Ge7S2Te5 [Cm], Bi replacing Te (BiTe) (site 3 of 5), 1 out of 15 | vdW-DF (remark: doubtful: it includes the strain energy of another functional's geometry) | substitution energy: 1.15 eV
Ba2ScPd4Sb3 [C222], Rb replacing Ba (RbBa), 1 out of 6 | DFT (r2SCAN) | substitution energy: 1.89 eV
YRh6Si4 [P-6m2], Fe replacing Rh (FeRh) (4-fold site), 1 out of 18 | SevenNet-l3i5 (machine-learned potential) | substitution energy: 0.99 eV
double perovskite Sr2CoNbO6 [Fm-3m], S replacing O (SO), 1 out of 24 | r2SCAN+rVV10 (remark: doubtful: it includes the strain energy of another functional's geometry) | substitution energy: 4.43 eV
Bi2Pt2O7 [Fd-3m], Cd substituting for Bi, 1 in 8 | MACE-MPA-0+D3(BJ) (machine-learned potential) | substitution energy: 0.24 eV
TiRh3 [Pm-3m], Ag substituting for Rh, 1 in 24 | r2SCAN-L (remark: doubtful: it includes the strain energy of another functional's geometry) | substitution energy: 1.12 eV
pyrite-type PdSe2, Li replacing Pd (LiPd), 1 out of 8 | DFT (PBEsol) | substitution energy: -1.06 eV
CuHf2Bi3 [P-4m2], Zn replacing Cu (ZnCu), 1 out of 4 | vdW-DF (remark: doubtful: it includes the strain energy of another functional's geometry) | substitution energy: -0.37 eV